Computed values

Q: What does MACE-MPA-0+D3(BJ) (machine-learned potential) give for C4H8I4Sn (P-42_1c) ((110) plane strained biaxially by +1%) (remark: doubtful: it relaxed to a cell whose proportions differ from the given one's by over 8%)?
A: The energy relative to the unstrained cell is 0.213 meV/atom and the mean in-plane stress, positive in tension is 0.176 GPa.

Q: What does MS0 give for Pd4MnSc5 (P4/mmm) (in the ferromagnetic phase)?
A: The magnetic moment is 0.20 μB/atom.